Ag(111) on TiO2(100) (rutile structure) | r²SCAN+rVV10 | interface spacing: 2.41 Å
Sn(100) in contact with Sn-terminated CaSnO3(010) (orthorhombic perovskite structure) | r²SCAN+rVV10 | interface spacing: 2.14 Å
NiAl(110) in contact with SrF2(111) (fluorite structure) | r²SCAN+rVV10 | interface spacing: 2.17 Å
Sn(100) in contact with CaO(001) (rock salt structure) | r²SCAN+rVV10 | interface spacing: 2.95 Å
TiAl(101) on ZrO2(101) (tetragonal zirconia structure) | r²SCAN+rVV10 | interface spacing: 1.20 Å
Pt(001) in contact with Ga2O3(010) (β-gallia structure) | r²SCAN+rVV10 | interface spacing: 1.84 Å
RuAl(110) in contact with LaAlO3(10−14) (rhombohedral perovskite structure) | r²SCAN+rVV10 | interface spacing: 1.61 Å
Pd(111) in contact with ZrO2(110) (polar orthorhombic hafnia structure) | r²SCAN+rVV10 | interface spacing: 2.06 Å
Sn(100) in contact with Hf-terminated SrHfO3(010) (orthorhombic perovskite structure) | r²SCAN+rVV10 | interface spacing: 2.35 Å
Pt(111) in contact with ZrO2(−111) (baddeleyite structure) | r²SCAN+rVV10 | interface spacing: 1.64 Å
Os(0001) in contact with Ga2O3(010) (β-gallia structure) | r²SCAN+rVV10 | interface spacing: 1.82 Å
Pb(111) in contact with Ca-terminated CaZrO3(010) (orthorhombic perovskite structure) | r²SCAN+rVV10 | interface spacing: 2.87 Å
CuZn(110) in contact with Al2O3(100) (β-gallia structure) | r²SCAN+rVV10 | interface spacing: 2.89 Å
CoAl(110) in contact with AlF3(10−10) (rhombohedral trifluoride structure) | r²SCAN+rVV10 | interface spacing: 3.00 Å
Pb(111) in contact with LiTaO3(11−20) (lithium niobate structure) | r²SCAN+rVV10 | interface spacing: 2.42 Å
K(110) in contact with NaTaO3(010) (orthorhombic perovskite structure) | r²SCAN+rVV10 | interface spacing: 1.82 Å
TiN(001) in contact with Al2O3(01−12) (corundum structure) | r²SCAN+rVV10 | interface spacing: 2.16 Å
Os(0001) in contact with BaO-terminated BaTiO3(001) (cubic perovskite structure) | r²SCAN+rVV10 | interface spacing: 3.50 Å
Sb(0001) on LiNbO3(11−20) (lithium niobate structure) | r²SCAN+rVV10 | interface spacing: 2.54 Å
Pt(001) in contact with Sc2O3(110) (bixbyite structure) | r²SCAN+rVV10 | interface spacing: 2.08 Å
Au(111) in contact with TiO2(001) (brookite structure) | r²SCAN+rVV10 | interface spacing: 2.28 Å
NiAl(110) in contact with ZrO2(111) (baddeleyite structure) | r²SCAN+rVV10 | interface spacing: 1.67 Å
Au(001) on CaF2(111) (fluorite structure) | r²SCAN+rVV10 | interface spacing: 2.65 Å
NiAl(110) in contact with YOF(0001) (rhombohedral oxyfluoride structure) | r²SCAN+rVV10 | interface spacing: 2.07 Å
Sn(100) in contact with ZrO2(111) (baddeleyite structure) | r²SCAN+rVV10 | interface spacing: 2.28 Å
Ti(0001) in contact with KCl(001) (rock salt structure) | r²SCAN+rVV10 | interface spacing: 2.00 Å
Mo(110) in contact with Nb2O5(100) (B-type pentoxide structure) | r²SCAN+rVV10 | interface spacing: 1.39 Å
Fe(110) in contact with Sb2O3(100) (valentinite structure) | r²SCAN+rVV10 | interface spacing: 2.11 Å
Na(110) in contact with BaF2(111) (fluorite structure) | r²SCAN+rVV10 | interface spacing: 2.47 Å
Ni(111) on ZrO2(100) (polar orthorhombic hafnia structure) | r²SCAN+rVV10 | interface spacing: 1.57 Å
Sb(0001) in contact with BeO(10−10) (wurtzite structure) | r²SCAN+rVV10 | interface spacing: 3.22 Å
Au(001) in contact with Sr-terminated SrHfO3(101) (orthorhombic perovskite structure) | r²SCAN+rVV10 | interface spacing: 2.61 Å